Task: estimate the optB86b-vdW result for a SnSSe (S-Sn-Se from the bottom) on GaSe bilayer in AbbA BaC stacking (stacking notation starts at the bottom, capitals mark anions, common in-plane lattice imposed on the layers) (remark: not checked against measurements; sensitive to the choice of valence shells).
Answer: van der Waals gap (distance between facing atomic planes) 3.076 angstrom

Q: What does rev-vdW-DF2 give for 2L In<sub>2</sub>S<sub>3</sub> (α-In<sub>2</sub>Se<sub>3</sub> type, fourfold sides inward, AcBbA BcCaB) (ε<sub>biaxial</sub> = -2%, registry given bottom first, anions in caps) (remark: not checked against measurements; a layer's own planes slip at some shifts, so it may keep its form only by symmetry)?
A: The van der Waals gap (distance between facing atomic planes) is 2.999 angstrom, the dipole potential step (upper vacuum relative to lower vacuum) is -0.1 mV, the interlayer shear phonon frequency with the layers treated as rigid is 13.7 1/cm, the interlayer breathing mode frequency in the rigid-layer approximation is 24.7 1/cm and the change in average atomic-site electrostatic potential from the bottom layer to the top layer is -0.4 mV.